DFT results

compound & system & method & remark & result \\
\hline
Mo at the coincidence interface of Cu(111) with β-Si3N4(0001) & one solute atom per 0.50 nm², matched at 9:1 surface cells, rotated by 0°, Si3N4 strained by -0.3% and -0.3% & RPBE & the same calculation in r2SCAN missed its lab check; an idealized interface, with no sites tried inside the Si3N4; the fracture surfaces are metastable; the conductor would break within itself first; holds only for this coverage, as the guest rebuilds the face; includes a transfer of charge that parted faces wouldn't have & Rice-Wang ΔW_sep per solute, solute retained on the cleaved Si3N4 surface (< 0 embrittling) -0.77 eV \\
Co at the coincidence interface of Cu(111) with Ti(0001) & one solute atom per 0.66 nm², matched at 4:3 surface cells, rotated by 30°, Ti strained by -0.6% and -0.6% & RPBE & the same calculation in r2SCAN missed its lab check; an idealized interface, with no sites tried inside the Ti; the conductor would break within itself first & Rice-Wang change in work of separation per solute atom, solute on the Ti fracture surface (negative if embrittling) -0.29 eV \\
interstitial N at the coincidence interface of tetragonal MoSi2(110) with O-terminated α-quartz SiO2(0001) & one solute atom per 1.59 nm², matched at 9:7 surface cells, rotated by 19°, SiO2 strained by 4.4% and 4% & DFT-r2SCAN & this method missed its lab check; an idealized interface, with no sites tried inside the SiO2; the partner has distorted; the conductor would break within itself first; the fracture surfaces are metastable; the bare oxygen-rich face may have a lower form & Rice-Wang ΔW_sep per solute, solute retained on the cleaved MoSi2 surface (< 0 embrittling) -0.36 eV; change in interfacial work of separation ΔW_sep per area, solute on the MoSi2 side after fracture -0.04 J m⁻² \\
Ta substituting for Al at the (211) twin boundary in θ-CuAl2 & one solute atom per 0.74 nm² & DFT-PBEsol & not checked against measurements & Rice-Wang strengthening energy per solute atom (positive = strengthening, negative = embrittling), solute left at its as-cleaved site 1.53 eV \\
bcc Mo Σ13 (431)[-111] symmetric tilt grain boundary containing Ni & area per solute atom of 1.01 nm² & RPBE & only its sign in r2SCAN was checked against measurements & Rice-Wang change in work of separation per solute atom, solute at its most stable site on either fracture surface (negative if embrittling) -0.29 eV \\
Co substituting for Al at the coincidence interface of RuAl(110) with Si-terminated 3C-SiC(111) & area per solute 1.64 nm², supercell with 13:20 surface cells, rotation angle 16.1°, in-plane strains in SiC of 0.8% and -1.3% & DFT-PBEsol & the same calculation in r2SCAN missed its lab check; an idealized interface, with no sites tried inside the SiC & Rice-Wang ΔW_sep per solute, solute retained on the cleaved RuAl surface (< 0 embrittling) 0.79 eV \\
Ti at the Rh/TaN coincidence phase boundary, (111) plane of Rh against the N-terminated (0001) plane of WC-type TaN & area per solute 1.00 nm², supercell with 16:13 surface cells, rotation angle 13.9°, in-plane strains in TaN of 1.5% and 1.5% & DFT-r2SCAN & this method missed its lab check; an idealized interface, with no sites tried inside the TaN; the host has moments that may be an artifact; the fracture surfaces are metastable & Rice-Wang change in work of separation per solute atom, solute on the Rh fracture surface (negative if embrittling) 0.89 eV; ΔW_sep per unit area, solute staying with the Rh slab on separation 0.14 J m⁻² \\
interstitial B at the (011) twin boundary in NiSi with the MnP structure & area per solute atom of 0.66 nm² & DFT-PBEsol & not checked against measurements & Rice-Wang strengthening energy per solute atom (positive = strengthening, negative = embrittling), solute left at its as-cleaved site -0.98 eV \\
As substituting for Si at the metastable form of the coincidence interface of C54 TiSi2(001) with N-terminated wurtzite AlN(000-1) & one solute atom per 0.79 nm², matched at 4:9 surface cells, rotated by 0.1°, AlN strained by 2.5% and 1.9%, with a the shortest axis and c the longest & RPBE & the same calculation in r2SCAN missed its lab check; an idealized interface, with no sites tried inside the AlN; the clean interface may be only metastable; a lower, rearranged form isn't counted; may depend strongly on the coverage; the conductor would break within itself first; the fracture surfaces are metastable & Rice-Wang ΔW_sep per solute, solute retained on the cleaved TiSi2 surface (< 0 embrittling) -0.70 eV \\
(21-31) twin in hcp Ru doped with Ge at the boundary & area per solute atom of 0.93 nm² & DFT-r2SCAN & only its sign was checked against measurements; the host has moments that may be an artifact & Rice-Wang strengthening energy per solute atom (positive = strengthening, negative = embrittling), solute left at its as-cleaved site -1.33 eV; ΔW_sep per unit area, no solute redistribution after cleavage -0.23 J m⁻² \\
Bi at the coincidence-lattice interface between Cu(111) and Si-terminated 3C-SiC(111) & area per solute 0.72 nm², supercell with 13:9 surface cells, rotation angle 13.9°, in-plane strains in SiC of -1.4% and -1.4% & RPBE & the same calculation in r2SCAN missed its lab check; an idealized interface, with no sites tried inside the SiC; the conductor would break within itself first; includes a transfer of charge that parted faces wouldn't have & Rice-Wang ΔW_sep per solute, solute retained on the cleaved SiC surface (< 0 embrittling) -3.18 eV \\
MoSi2 (C11b), (114)[1-10] symmetric tilt GB, Al on Si site & area per solute atom of 0.81 nm² & DFT-r2SCAN & not checked against measurements; the host has moments that may be an artifact; the fracture surfaces are metastable & Rice-Wang strengthening energy per solute atom (positive = strengthening, negative = embrittling), solute left at its as-cleaved site 0.19 eV; ΔW_sep per unit area, no solute redistribution after cleavage 0.04 J m⁻²; surface segregation energy from a substitutional site in bulk MoSi2, solute left at its as-cleaved site (negative if bound) 0.16 eV \\